Simulation summary

According to DFT (PBEsol), Sb2S3 (R-3c) (remark: doubtful: it relaxed to a cell whose proportions differ from the given one's by over 8%) has a calculated energy gap of 0.59 eV. As measured, Sb2S3 (stibnite, Pnma) has a band gap of 1.72 eV.

At the LAK level, Ag3Cu2NiIn2 (R3m) shows a mean density of states in a window of roughly ±0.2 eV centred on E_F of 0.275 states/eV per atom.

At the HSE06 hybrid DFT level, Ni4Cu5Sn3 (P3m1) shows a volume per atom of 13.5 Å³/atom.

According to OFR2, Pb3Cd3S2Se4 (P-3m1, #164) has a hole effective mass m_h* harmonically averaged over directions of 0.339 mₑ.

At the r²SCAN+rVV10 level, GeSe3 (P21/m, #11) shows a volume per atom of 24.7 Å³/atom.

According to r2SCAN meta-GGA, NbRu2Zn (Fm-3m, #225) has an average distance from each atom to its closest neighbor of 2.663 angstrom, a unit-cell edge length a of 6.150 angstrom and a ⟨d_NN⟩ (Ru site, 8-fold coordination) of 2.663 angstrom.

According to r2SCAN meta-GGA, BaMgIn3 (I-4m2, #119) (-0.75% strain applied along the [100] axis) has a c lattice constant of 12.62 angstrom, a density ρ of 5.729 g/cc, an average distance from each atom to its closest neighbor of 3.072 angstrom, a shortest In–X distance (X in the first shell) of 2.875 angstrom and a longest In bond length in the first coordination shell of 2.966 angstrom.

At the HSE06 hybrid DFT level, ZnBr2 (zinc bromide) (I-42d, #122) shows a calculated energy gap of 4.63 eV.

At the mBEEF level, FePbTeO6 (P-31m, #162) shows a magnetic moment per atom of 0.25 μB/atom.

According to revTPSS, NbWGe (P4/nmm, #129) has a volume per atom of 16.3 Å³/atom.

According to r2SCAN meta-GGA, CdSbSe2Cl (C2/m) has a shear sound speed (polycrystalline) of 1.753 km s⁻¹ and a Debye temperature (elastic) of 193.1 K.

According to PBEsol+DMFT, FeCoMn4 (P21/m) has a largest local d moment surviving at long times in the paramagnet of 3.266 μB and a largest instantaneous d-electron local moment of 3.499 μB.